DFT results

When Ti-site Mg (Mg_Ti) in cubic O3SrTi (Pm-3m, No. 221) (with the pure elements as reservoirs) is calculated with DFT-HSE06 (remark: a hybrid suits this metal reservoir poorly; not checked against measurements), the formation energy with Fermi level in mid gap is 4.22 eV, the most stable charge with Fermi level in mid gap is -2 e, the formation energy with Fermi level at valence band top (charge 0) is 6.47 eV and the formation energy with Fermi level at valence band top (charge -2) is 7.55 eV.
When DB_N (back bonds to two Ga and one Al) near the interface of Al2O3 with (0001)-oriented Al0.25Ga0.75N (1.1 Å into the Al0.25Ga0.75N from interface 2, the N face, (000-1), of Al0.25Ga0.75N against Al2O3, total charge 0, reaction: N• + H2 → N-H + H) is calculated with DFT-r2SCAN (remark: one path at one site in one model; the start was held apart, and is no minimum; not checked against measurements), the energy of the initial state relative to the neutral dangling bond alone and H2 in the gas is 0.79 eV.